{"compound": "a-C:H with 36 at.% H (modeled as C96H54)", "system": "reaction C=C + HF → C(F)-CH of one molecule with one C=C bond, at one 1.34 Å bond picked for a low transition state, with the attacked C bonded to 3 C, and the double bond's other C to 1 H and 2 C at angles of 116° and 128° to the bond, at the transition state", "method": "r2SCAN+rVV10", "remark": "the glass is a bond-switching model", "q_Bader(attacked C) [e]": -0.03, "Bader charge of the double bond's other C [e]": -0.06, "q_Bader(F of the molecule) [e]": -0.78, "partial charge (Bader) on the transferred H [e]": 0.31}